First-principles data

| formula | space group | theory | remark | energy of mixing from In3GaPAs3 and Al3GaPAs3 in the P3m1 structure [meV/atom] |
|---|---|---|---|---|
| monoclinic Ga₂InAl₅P₂As₆ | Cm, monoclinic | r2SCAN0 | doubtful: it includes the strain energy of another functional's geometry | 0.864 |